Hf2Ti3Si4 [P21/c], (11-1) surface by r2SCAN meta-GGA -> surface energy 2.38 J/m^2
pyrochlore Cd2Nb2O7, (210) face by r2SCAN meta-GGA -> surface energy 1.26 J/m^2
Mg2Sn2Sb3P [C2, no. 5], (31-1) face by r2SCAN+rVV10 -> surface energy 0.59 J/m^2
LaSc2Si4 [Immm, no. 71], (112) face by r2SCAN meta-GGA -> surface energy 1.01 J/m^2
Cs3LaV2O8 [P-3m1, no. 164], (0001) face by r2SCAN meta-GGA (remark: may be polar) -> surface energy 0.58 J/m^2
Pb4Zr3TiO12 [I4mm, no. 107], (100) face by r2SCAN meta-GGA -> surface energy 0.90 J/m^2
K3I2Br [P-3m1], (10-11) surface by r2SCAN meta-GGA -> surface energy 0.19 J/m^2
Y2NiGaSi5 [Amm2], (110) surface, no spin by r2SCAN meta-GGA -> surface energy 1.20 J/m^2
RbCdBr3 [Pnma, no. 62], (111) face by r2SCAN+rVV10 -> surface energy 0.29 J/m^2
Sc16Co24Ir7Ag [C2/m, no. 12], (100) face by r2SCAN meta-GGA -> surface energy 2.02 J/m^2
Sr(SCN)2 [C2/c, no. 15], (111) face by r2SCAN meta-GGA -> surface energy 0.22 J/m^2
zinc-blende CdSe [F-43m, no. 216], (001) face by r2SCAN meta-GGA (remark: may be polar) -> surface energy 1.52 J/m^2